DFT-HSE06 run on monoclinic HfO2, (Mg_Hf + W_Hf) complex, charge -1, spin 1/2, about C1 symmetry, nucleus: Mg with 7 O at 2.04 to 2.46 Å, part of the defect, 3.19 Å from the atom with the most spin (remark: the isotropic part lacks core polarization) finished: A_iso(²⁵Mg) = -1.73 MHz, axial component b of the ²⁵Mg hyperfine tensor (A∥ = A_iso + 2b) = -0.18 MHz
PBEsol on HSE06 geometries run on MgO, Hg_Mg defect, charge -1, spin 1/2, about Oh symmetry, nucleus: Mg with 6 O at 2.08 to 2.10 Å, 5.95 Å from the atom with the most spin, mean of 12 alike (remark: the isotropic part lacks core polarization) finished: A_iso(²⁵Mg) = -1.71 MHz, axial component b of the ²⁵Mg hyperfine tensor (A∥ = A_iso + 2b) = -0.02 MHz
DD-PBE0 on HSE06 geometries run on AlN, (Mg_Al + Zn_Al) complex, charge +1, spin 3/2, about C1 symmetry, nucleus: Mg with 4 N at 1.98 to 2.25 Å, part of the defect, 2.25 Å from the atom with the most spin (remark: the ground state is unsure; the isotropic part lacks core polarization) finished: A_iso(²⁵Mg) = 4.50 MHz, axial component b of the ²⁵Mg hyperfine tensor (A∥ = A_iso + 2b) = -0.58 MHz
DFT-HSE06 run on θ-Al2O3 (C2/m), Mg on Al's site next to Si on Al's site, charge +1, spin 1/2, on the Al site with 4 O at a mean 1.77 Å and the Al site with 6 O at a mean 1.93 Å, about C1 symmetry, nucleus: Mg with 6 O at 1.98 to 2.12 Å, part of the defect, 2.12 Å from the atom with the most spin (remark: HSE06, which gave the structure, may spread the hole too far; the isotropic part lacks core polarization) finished: A_iso(²⁵Mg) = 1.61 MHz, axial component b of the ²⁵Mg hyperfine tensor (A∥ = A_iso + 2b) = -0.25 MHz
r2SCAN on HSE06 geometries run on HfZrO4 (Pc), (Mg_Hf + Ta_Hf) complex, polar orthorhombic phase, Hf and Zr in alternate (001) planes, charge 0, spin 1/2, about C1 symmetry, nucleus: Mg with 6 O at 2.08 to 2.29 Å, part of the defect, 2.1 Å from the atom with the most spin (remark: the isotropic part lacks core polarization) finished: A_iso(²⁵Mg) = 2.68 MHz, axial component b of the ²⁵Mg hyperfine tensor (A∥ = A_iso + 2b) = -0.20 MHz
PBEsol on HSE06 geometries run on 4H-SiC, (Mg_Si + Mg_Si) complex, 4H polytype, charge 0, spin 2, on the hexagonal site of Si and the quasi-cubic site of Si, about C1 symmetry, nucleus: Mg with 4 C at 2.05 to 2.15 Å, part of the defect, 2.09 Å from the atom with the most spin (remark: a state with opposed spins is lower; the ground state is unsure; the isotropic part lacks core polarization) finished: A_iso(²⁵Mg) = 1.42 MHz, axial component b of the ²⁵Mg hyperfine tensor (A∥ = A_iso + 2b) = -0.46 MHz